* tetragonal Pb₂Si in I4̄m2: PET-OMat-S (machine-learned potential) volume per atom 35.0 A^3/atom
* monoclinic Li₂PbGeTe₂SSe in Cm: MACE-MPA-0 (machine-learned potential) volume per atom 27.6 A^3/atom
* rhombohedral ZrRuSi₂ in R3̄m: hybrid DFT (HSE06) (remark: without LO-TO splitting) highest phonon wavenumber at q = 0 (without LO–TO splitting) 389 cm-1
* tetragonal Li₄Pd₄Ge in I4/mmm: PET-OMat-S (machine-learned potential) (remark: without LO-TO splitting) highest phonon wavenumber at q = 0 (without LO–TO splitting) 417 cm-1